First-principles data

CaAu5/4H-SiC (000-1) was studied in r2SCAN meta-GGA, where its interface energy equals 1.36 J/m².
Within r2SCAN meta-GGA, Y5Si3/Ge (111) is found to have an interface energy of -0.44 J/m².
Within r2SCAN meta-GGA, PdBi2 on InGaAs2(001) is found to have an interface energy of 0.65 J/m².
Within r2SCAN meta-GGA, ZrNi3 on Ge(001) is found to have an interface energy of 0.54 J/m².